Simulation summary

With rev-vdW-DF2//r2SCAN+rVV10, we obtain for the reaction O-H* + SnEt4 → O-SnEt3* + C2H6 (first ligand exchange) on rutile SnO2(110), hydroxylated with 4.7 terminal OH/nm² and 4.7 bridging OH/nm² (periodic surface cell, 1.29 nm²) (remark: r2SCAN+rVV10 missed its lab check on barriers; other bonds change too; sensitive to the slab's thickness) an E_a from the adsorbed state of 1.03 eV, a transition state energy with respect to the isolated reactants of 0.46 eV, a reverse reaction barrier relative to the adsorbed product state of 1.80 eV and a ΔE‡_overall, largest rise from any state to a subsequent one, desorption step included of 1.03 eV.
Calculations on interstitial H in amorphous In2O3 (in cells of 150 atoms) (model 4 (150 atoms/cell)) with DD-PBE0 + transition-state theory with r2SCAN prefactors (remark: a learned potential made the glass; the activation energy is too high, to judge by measurements on In-Ga-Zn oxides) yield an Arrhenius activation energy of the defect diffusivity (q = +1, 100–400 °C) of 1.21 eV and a log10 D_0 (cm²/s), q = +1, 100–400 °C of -1.4.
Calculations on B substituting for Si at the Σ3 (112)[1-10] symmetric tilt grain boundary in diamond-cubic Si (substituting for Si 3.4 Å from the boundary plane, charge 0, one solute atom per 1.45 nm²) with r2SCAN meta-GGA (remark: not checked against measurements; its zero is rough, as the thin grains aren't like the bulk; a carrier is delocalized, so it depends on the cell's size) yield a solute segregation energy, referenced to a substitutional site in bulk Si (negative values favour segregation) of 0.02 eV.
Calculations on the etch step (*Ge)2GeBr2 + Br(g) → (*Ge)GeBr3 + *Ge• (Br• breaking the Ge-Ge back bond; once the site has reacted with 1 HBr) on germanium (100)-(2×1) with a single hydrogen on each dimer atom (1.28 nm^2 surface supercell) with r2SCAN+rVV10 (remark: this method missed its lab check on barriers; a barrierless path may exist; its electronic state is in doubt; semilocal DFT tends to lower or remove radicals' barriers; the path was followed in a higher electronic state; the saddle covers only part of the step) yield an E_a from the adsorbed state of 0.02 eV, an E_a,reverse relative to an intermediate of 0.22 eV and an overall energy barrier (largest energy rise from any state to any later state) of 0.02 eV.
Calculations on the transition state of the gas-phase protolysis Ta(CH3O)4(OH) + H2O → Ta(CH3O)3(OH)2 + CH3OH (singlet path) with ωB97X-D3(BJ) yield a d(Ta–O) of the breaking bond of 2.17 angstrom, a Mayer bond order for the Ta-O bond being cleaved of 0.54, a d(H–O) of the breaking bond of 1.21 angstrom, a Mayer bond order for the H-O bond being cleaved of 0.50, a length of the forming Ta–O bond of 2.21 angstrom and a MBO of the forming Ta–O bond of 0.57.
Calculations on Si2H6* → SiH3SiH2* + H* on Mo(321) precovered with 5.4 Si/nm² (cell cross-section 1.11 nm^2) with optB88-vdW//rev-vdW-DF2 (remark: the same calculation in rev-vdW-DF2 missed its lab check on clean surfaces' barriers) yield a transition-state energy referenced to the vapor-phase reactant of -2.52 eV.
With r2SCAN meta-GGA, we obtain for interstitial H at the perfect basal screw dislocation in GaN (P63mc) (Burgers vector 1/3⟨11-20⟩, line along ⟨11-20⟩, core structure: shuffle set, in the middle of a six-membered ring, one defect per 12.7 Å of line) (remark: this method missed its lab check in Si) a binding energy to the dislocation in charge state +1 (positive = attractive) of 1.55 eV and a binding energy to the dislocation in charge state -1 (positive = attractive) of 2.16 eV.
Calculations on the reaction O-H* + (O)2Zr(NEtMe)2* → (O)3Zr(NEtMe)* + HNEtMe (later ligand exchange; following O-H* + Zr(NEtMe)4 → O-Zr(NEtMe)3* + HNEtMe and then O-H* + O-Zr(NEtMe)3* → (O)2Zr(NEtMe)2* + HNEtMe; the grafted Zr is bonded to two O and one OH of the surface) on hydroxylated α-Al2O3(0001), with 15.3 bridging OH per nm² (1.37 nm² cell) with r2SCAN+rVV10 (remark: this method missed its lab check on barriers) yield a barrier height ΔE‡ of 0.10 eV, a reverse barrier height measured from the adsorbed product state of 0.75 eV and an effective activation barrier E_eff (maximum height of any state above any preceding state, desorption included) of 0.86 eV.
Calculations on a Zn atom (bonded to 4 O; 2.34 Å from the defect) at two interstitial H from a split H2 (charge 0; as one H on metal and a hydroxyl; the metals nearest to either H are In at 1.8 Å, Zn at 2.3 Å, In at 2.6 Å, In at 2.8 Å and In at 3.2 Å) in amorphous In-Zn mixed oxide with a molar In-to-Zn ratio of 5:1 with LAK on r2SCAN geometries (remark: such values missed their lab check; a learned potential made the glass) yield a ⁶⁷Zn quadrupole coupling constant (C_Q) of 19.7 MHz.
With r2SCAN meta-GGA, we obtain for the (Sc_Hf + Sc_Hf) complex in HfO2 (Pca21) (most stable geometry for each charge state) (remark: the pair may not be bound; not checked against measurements) a relaxation volume (charge state -2, electron reservoir at the VBM) of 2.4 Å^3, an Ω_rel for q = -2 with E_F at the conduction-band minimum of -1.2 Å^3, a biaxial strain coefficient of the formation energy ((001) plane, tensile strain positive) in charge state -2, Fermi energy at the valence-band maximum of -20 meV/% and a linear coefficient of E_f(ε) for uniaxial stress in the [100] direction, ε > 0 in tension, charge state -2, ε_F at the VBM of 36 meV/%.
Calculations on an ordered monolayer of the carboxylic acid C12H24O3 (R-COOH → RCOO* + ½ H2, R = 11-hydroxyundecyl) on bare Ir(111) substrate (4.49 molecules/nm², 2 per cell) with optB88-vdW on rev-vdW-DF2 geometries (remark: this kind of calculation missed its lab check; such changes were mostly too negative; noisy by about 0.05 eV) yield a ΔΦ of -2.26 eV.
Calculations on chlorine substituted on an Mo site at the coincidence interface of tetragonal MoSi2(110) with TiN(001) (areal solute density 1/1.06 nm⁻², commensurate 6:12 surface cells, θ = 1.7°, ε(TiN) = 2.7%, -3.8%) with RPBE (remark: the same calculation in r2SCAN missed its lab check; an idealized interface, with no sites tried inside the TiN; a lower, rearranged form on a fracture surface isn't counted) yield a Rice-Wang embrittlement energy per solute atom, signed negative for embrittlers and positive for cohesion enhancers, solute ending up on the MoSi2 fracture surface of -2.18 eV.
With DD-r2SCAN, we obtain for the point defect Au_Ti in rutile TiO2 (P42/mnm) (spin moment 1 μB at q = 0, 0 μB at q = -1, metastable structure at q = 0 and -1) (remark: one charge is never the lowest (negative U); depends on the cell's size; the host also self-traps holes; a lower state was found; such values missed their lab check) a vertical PL energy, valence band hole captured by the defect at q = -1 of 0.51 eV and an optical ionization energy (vertical) for hole detrapping from charge 0 of 2.59 eV.
Calculations on [Ce(CO3)(H2O)7]⁺ dissolved in water (capped square antiprismatic, doublet, ligand bound by 2 O; ligand, in any protonation state: carbonate) with B3LYP-D4/C-PCM with no outer waters yield an O–H bond length of the H with the most positive partial charge of 0.970 angstrom, a zero-point energy correction of 474.2 kJ/mol and a coordination number of Ce of 9.
Calculations on the (V_Ti + C_i) complex in Ti5Si3 (P63/mcm) (Ti vacancy at the 6g site) with RPBE (remark: not checked against measurements; a lower pair with a displaced host atom isn't counted; probably only metastable against splitting into two defects) yield a formation energy above that of the most favorable C site, at the Ti-rich extreme where the formation energy of a native defect falls to zero of 4.46 eV, a formation energy above that of the most favorable C site, at the Si-rich extreme where the formation energy of a native defect falls to zero of 3.03 eV and a ΔE_f relative to the most stable C site (midpoint chemical potentials) of 3.74 eV.
Calculations on an O atom (neighbours Ga at 1.88 Å (which has 5 O), Ga at 2.02 Å (6 O), In at 2.17 Å (6 O), In at 2.33 Å (6 O); 2.68 Å from the defect) at an O vacancy (charge +2; the missing O was bonded to 1 In and 2 Ga; nearest metals Ga at 2.1 Å, In at 2.1 Å, Ga at 2.2 Å, Ga at 2.6 Å and Ga at 3.4 Å) in amorphous In-Ga oxide (In:Ga = 1:2) with LAK with a full core hole on r2SCAN geometries (remark: such values missed their lab check; a learned potential made the glass; includes a lasting rearrangement of the glass) yield an O K-edge absorption onset shift relative to the same atom without the defect of -0.01 eV and a centre-of-gravity shift of the O K-edge absorption spectrum with respect to the same atom in the defect-free cell of -0.34 eV.
Calculations on a self-supporting film (orientation (010), thickness 4.71 nm) of ZrSi2 (Cmcm) (atomic layers: 31, termination: Si on Zr (both faces), unrelaxed first interlayer spacing: 2.14 Å, temperature: 300 K, current direction: [001]) with r2SCAN meta-GGA (remark: not checked against measurements) yield a ballistic electrical conductance per unit width with a rigid -0.2 eV shift of the Fermi level of 21.5 G₀/nm, a ballistic electrical conductance per unit width with a rigid -0.1 eV shift of the Fermi level of 22.5 G₀/nm, a ballistic electrical conductance per unit width with a rigid +0.1 eV shift of the Fermi level of 24.0 G₀/nm and a ballistic electrical conductance per unit width with a rigid +0.2 eV shift of the Fermi level of 26.1 G₀/nm.
With rev-vdW-DF2, we obtain for the surface reaction Rh(CH2CHCH2)3_ads → Rh(CH2CHCH2)2_ads + CH2CHCH2_ads on Rh(111) with an I precoverage of 3.8 × 10¹⁴ atoms/cm² (cell cross-section 1.57 nm^2) (remark: this method puts whole depositions too far uphill) a reaction energy at infinite separation of the adsorbed species of -1.92 eV.
Calculations on a polar o-phase (Pca21) ZrO2 (011) film with 8 layers of metal ions and vacuum on both sides (polar along c, 1 O removed from each face per 38 Å² cell and 2 F added per O removed, polarity labels refer to the as-cut slab) with r2SCAN+rVV10 (remark: not checked against measurements; the film left that phase as it relaxed, and what it became depends on the search; the bare film is only metastable) yield a formation energy of the F-substituted slab from the clean slab and HF with loss of H2O, per O replaced by 2 F (negative if favourable) of -3.137 eV.
Calculations on interstitial H near the Si(111)/Si3N4 interface (amorphous Si3N4 layer, 1.3 Å away from interface 2, bonded to 1 nitrogen atom(s) when the charge is +1 and 1 when it is -1) with HSE06 hybrid DFT (remark: one site in one model; its rebonding leaves an atom further out short of a bond; the H stays a proton, with its electrons on the stack's own atoms; this method missed its lab check) yield a defect level (+1/0) above E_V of silicon of 0.96 eV, a (+1/0) charge transition level below the CBM of Si of 0.17 eV, a (+1/0) charge transition level above the a-Si3N4 VBM of 2.27 eV and a depth of the (+1/0) defect level below the conduction band edge of amorphous Si3N4 of 2.17 eV.
With r2SCAN meta-GGA, we obtain for As on Si's site near the interface of SiO2 on Si0.75Ge0.25(001) strained to Si (1.2 Å into the amorphous SiO2 from interface 1, at a site bonded to 4 O, Fermi level at the VBM of Si0.75Ge0.25, against grey As and Si) (remark: one site in one model; includes a wider rearrangement of the stack; not checked against measurements) a formation energy of the defect with charge q = +1 of 5.42 eV and a formation energy of the defect with charge q = 0 of 5.48 eV.
Calculations on a short-circuited Pt(111)/Hf0.5Zr0.5O2(111)/Pt(111) capacitor with the film in the ferroelectric Pca2_1 phase (6 cation planes thick, ordered alloy, fcc Pt strained to fit the film, abrupt single-domain model, polarization counted from cubic fluorite, with 1 O removed for each outermost cation at its top interface, polarized away from the top interface) with r2SCAN+rVV10 (remark: the same calculation in HSE06 missed its lab check) yield an n-type Schottky barrier with polarisation pointing away from the interface of 1.62 eV, an electron SBH at the interface on the head side of the polarization vector of 2.38 eV, a hole barrier Φ_h at the interface with negative bound polarization charge of 3.00 eV and a Φ_p (P pointing toward the interface) of 2.25 eV.
With r2SCAN-D4/SMD//B3LYP-D4, we obtain for the aqueous cleavage of the Si-Ge bond of SiH2(GeH3)-GeH3 (a cluster model of SiGe) by HF2⁻ (no further explicit waters, etchant at 1 mol/L, associative path) (remark: this method missed its lab check; the change with temperature is unreliable; with so few waters the barrier may be far off; ωB97M-V's barriers for Ge and SiGe are far above those from measured etch rates) a per-bond log10 TST rate (rate in s⁻¹) for 1 M etchant at T = 80 °C of 2.4.
Calculations on P penetration into W(110) (P at 1.8 atoms/nm², initial state the most stable surface site, final state the most stable site 2.15–4.3 Å beneath the surface) with BEEF-vdW + harmonic transition-state theory on rescaled rev-vdW-DF2 geometries and vibrations (remark: not checked against measurements; the saddle leads to a state with a displaced host atom) yield a log10 of the rate coefficient in 1/s at 200 °C of -78.2, a log10 of the rate coefficient in 1/s at 300 °C of -62.4 and a log10 of the rate coefficient in 1/s at 400 °C of -51.4.